Computed values

Crystal  Space group  Case  Functional  Remark  Result
cobalt disilicide (CoSi2)  I4/mcm  -  DFT (PBEsol)  -  mean density of states in a window of roughly ±0.4 eV centred on EF 0.356 states/eV per atom; highest phonon frequency at q = 0 for the cell used in the calculation 435.0 cm-1
cadmium oxide (CdO)  P3221  lattice fixed to that of HgO  DFT-LDA  -  mean density of states in a window of roughly ±0.4 eV centred on EF 0.228 states/eV per atom
RuCr  Pm-3m  -  DFT (PBEsol)  -  mean density of states in a window of roughly ±0.4 eV centred on EF 1.446 states/eV per atom; spin polarization ratio near the Fermi energy 58.90 %; highest phonon frequency at q = 0 for the cell used in the calculation 258.9 cm-1; maximum spin magnetic moment on a single atom 1.696 Bohr magnetons
LiMg3Zn6Al2  R3m  -  r2SCAN+D3(BJ)  -  mean density of states in a window of roughly ±0.4 eV centred on EF 0.261 states/eV per atom; ΔE_mix vs. R-3m Mg2Zn3Al and R-3m Li2Zn3Al -10.03 meV atom⁻¹
NaFeS2  C2/m  -  DFT (PBEsol)  not the ground state; doubtful  mean density of states in a window of roughly ±0.4 eV centred on EF 0.602 states/eV per atom; arithmetic mean of the Voigt and Reuss shear moduli 15.61 GPa; polycrystalline Young's modulus (Hill) 40.78 GPa; highest phonon frequency at q = 0 for the cell used in the calculation 470.6 cm-1; isotropic Poisson ratio (VRH) 0.306; longitudinal wave velocity of the polycrystalline aggregate 4.153 km s⁻¹
FeMoAl  P-3m1  -  DFT (r2SCAN)  not the ground state  mean density of states in a window of roughly ±0.4 eV centred on EF 0.562 states/eV per atom; spin polarization ratio near the Fermi energy 7.77 %; highest phonon frequency at q = 0 for the cell used in the calculation 382.8 cm-1; maximum spin magnetic moment on a single atom 2.283 Bohr magnetons; ΔE_mix vs. P-3m1 Fe2Al and P-3m1 Mo2Al 140.8 meV atom⁻¹
SnInNi  Ima2  -  DFT (r2SCAN)  -  mean density of states in a window of roughly ±0.4 eV centred on EF 0.415 states/eV per atom; highest phonon frequency at q = 0 for the cell used in the calculation 200.3 cm-1
Ni8YLaGe2  Immm  -  HSE12  -  mean density of states in a window of roughly ±0.4 eV centred on EF 0.377 states/eV per atom
RhAu  P4/mmm  -  DFT (PBEsol)  -  mean density of states in a window of roughly ±0.4 eV centred on EF 1.429 states/eV per atom; spin polarization ratio near the Fermi energy -4.22 %; maximum spin magnetic moment on a single atom 0.229 Bohr magnetons; mixing energy relative to Au and Rh in the Fm-3m structure 232.0 meV atom⁻¹
AgLaMgSi2  F222  -  DFT (PBEsol)  -  mean density of states in a window of roughly ±0.4 eV centred on EF 0.395 states/eV per atom
Bi4Zn4CaSr  C2/m  -  rMS-RPBEl  -  mean density of states in a window of roughly ±0.4 eV centred on EF 0.089 states/eV per atom
RhPd3Bi8  C2/m  -  r2SCAN+D3(BJ)-ATM  -  mean density of states in a window of roughly ±0.4 eV centred on EF 0.364 states/eV per atom
B2 RuZr  Pm-3m  -  DFT-LDA  -  mean density of states in a window of roughly ±0.4 eV centred on EF 0.392 states/eV per atom
Rh3YLa2C6  C2  -  SG4  -  mean density of states in a window of roughly ±0.4 eV centred on EF 0.216 states/eV per atom
Hf4Ge3C  Pm-3m  -  DFT (PBEsol)  -  mean density of states in a window of roughly ±0.4 eV centred on EF 0.234 states/eV per atom; arithmetic mean of the Voigt and Reuss shear moduli 71.67 GPa; polycrystalline Young's modulus (Hill) 184.4 GPa; highest phonon frequency at q = 0 for the cell used in the calculation 272.4 cm-1; isotropic Poisson ratio (VRH) 0.287; longitudinal wave velocity of the polycrystalline aggregate 4.641 km s⁻¹
SnNbBa2O6  Fm-3m  -  TPSS  -  mean density of states in a window of roughly ±0.4 eV centred on EF 0.196 states/eV per atom